Calculated properties

CaNiBr6 [R-3]
functional: r²SCAN
remark: doubtful: two programs disagree under PBEsol
polycrystalline longitudinal sound velocity: 3.110 km s⁻¹

Nb5Ge [P-62m]
functional: LDA
computed electronic band gap: 0.00 eV

NbPt2SSe5 [P3m1], at 3 GPa
functional: r²SCAN+D3(BJ)
computed electronic band gap: 0.00 eV

MnPb4 [Fmmm], -2% biaxial strain in the (001) plane
functional: r²SCAN
remark: not the ground state
d_max from Pb to its first coordination shell: 3.517 Å
lattice strain perpendicular to the (001) planes: 1.288 %

Sn4Cd2STe5 [P3m1]
functional: PBEsol
computed electronic band gap: 0.00 eV

AgCuIn [P-6m2]
functional: r²SCAN
V/N: 17.1 Å³/atom

SrCaNI [P-3m1]
functional: PET-OMat-S (machine-learned potential)
lowest zone-center optical phonon frequency (negative if imaginary): 44.67 1/cm

Hf2Mo [C2/m]
functional: PBEsol
average DOS within approximately ±0.2 eV of the Fermi level: 0.912 states/eV per atom
GH: 65.33 GPa
modulus of elasticity (Hill average): 170.0 GPa
ν_VRH: 0.301
polycrystalline longitudinal sound velocity: 4.174 km s⁻¹
S-wave velocity of the polycrystalline material: 2.228 km s⁻¹

Hf2Ti2Al3 [P6/mmm], +1.5% uniaxial strain along [1-100]
functional: WC
average DOS within approximately ±0.2 eV of the Fermi level: 0.511 states/eV per atom

Sc2GaAl2N5 [I-4m2]
functional: LDA
computed electronic band gap: 1.96 eV

YSc2Pd3 [P4/mmm], +1.6% biaxial strain in the (001) plane
functional: r²SCAN
average DOS within approximately ±0.2 eV of the Fermi level: 0.603 states/eV per atom
average in-plane stress (σxx + σyy)/2 (tensile > 0): 2.934 GPa

Sc4SbTe4 [C2/m], +2% uniaxial strain along [001]
functional: HISS
average DOS within approximately ±0.2 eV of the Fermi level: 0.251 states/eV per atom
strain-induced change in total energy: 2.189 meV per atom
uniaxial tensile stress (negative in compression): 1.244 GPa

AuLi2 [Immm]
functional: MS-PBEl
average DOS within approximately ±0.2 eV of the Fermi level: 0.268 states/eV per atom
average Fermi velocity: 8.229 10⁵ m/s

InGa2Al3As6 [P3m1]
functional: PBEsol
GH: 36.68 GPa
modulus of elasticity (Hill average): 93.24 GPa
C11: 121.1 GPa
C12: 46.30 GPa
C13: 32.93 GPa

Zr2MnIr2RuAl2 [P-4m2]
functional: HSE06
remark: doubtful; without LO-TO splitting
highest optical phonon frequency at Γ: 336 1/cm

HfWMn4 [F-43m], +4.5% uniaxial strain along [111], other dimensions held
functional: r²SCAN
remark: doubtful
strain-induced change in total energy: 29.51 meV per atom

MnCr2GeSe6 [R3]
functional: rSCAN
average DOS within approximately ±0.2 eV of the Fermi level: 0.391 states/eV per atom
spin polarisation in the vicinity of the Fermi level: 36.86 %
highest spin magnetic moment among all atomic sites: 3.955 μ_B

CuNi2Sn [P4/mmm]
functional: PET-OMat-S (machine-learned potential)
C44: 75.11 GPa
ν_VRH: 0.328
polycrystalline longitudinal sound velocity: 4.885 km s⁻¹
S-wave velocity of the polycrystalline material: 2.470 km s⁻¹
θD from elastic constants: 347.6 K

CsRhS2 [R3m]
functional: PBEsol
V/N: 21.7 Å³/atom

BaGa2Se4 [Cccm], +1.5% biaxial strain in the (010) plane
functional: PBEsol+D3(BJ)
computed electronic band gap: 1.84 eV

Ge6PbTe8 [R-3]
functional: LDA
average DOS within approximately ±0.4 eV of the Fermi level: 0.395 states/eV per atom

SnTeSe4 [C2/m]
functional: HSE06+D3(BJ)
computed electronic band gap: 0.50 eV

AgAlSiTe4 [I-4]
functional: r²SCAN
orientationally averaged effective hole mass (harmonic average): 0.336 m_0

Co2Al3 [P-3m1]
functional: PET-OMat-S (machine-learned potential)
GH: 74.90 GPa
modulus of elasticity (Hill average): 189.9 GPa
C11: 232.5 GPa
C12: 94.41 GPa
C13: 74.96 GPa
C33: 272.4 GPa

O [P42/mnm]
functional: HSE06+D3
c lattice constant: 3.606 Å
mass per unit volume: 1.390 g/cm³
observed: O2 (solid, Pm-3n): density 1370 kg/m³ (54.36 K, at the triple point)

Mn2SnPb3 [Fmm2], +1.2% biaxial strain in the (001) plane
functional: PBEsol
d_max from Mn to its first coordination shell: 2.936 Å
lattice strain perpendicular to the (001) planes: -0.601 %

PtCo5Al6 [Cmmm], at 2 GPa
functional: PBEsol
V/N: 11.7 Å³/atom

SnGeSi10 [P3m1]
functional: HSE06
computed electronic band gap: 0.48 eV

W2TiSiC4 [P3m1]
functional: PBEsol+DMFT
largest long-lived d-shell local moment in the paramagnetic state: 0.038 μ_B
maximum equal-time d-shell moment: 1.477 μ_B
quasiparticle mass enhancement: 1.017

In2Cu2BiSb [P-4m2], at 1 GPa
functional: r²SCAN
volume strain εV: -1.407 %

YBiO4 [I4_1/amd], -1.6% biaxial strain in the (001) plane
functional: HSE06
computed minimum direct band gap: 2.456 eV

HgSbAs [R3m]
functional: rev-vdW-DF2
E_form: 0.06 eV atom⁻¹